DFT results

alpha-alumina (R-3c), lanthanum replacing aluminum complexed with germanium replacing aluminum by DFT (r2SCAN) => metastable transition level ε(+1/0) measured from the VBM 5.28 eV, metastable acceptor ionization energy (0/−1) 4.37 eV, metastable transition level ε(−1/−2) measured from the VBM 6.75 eV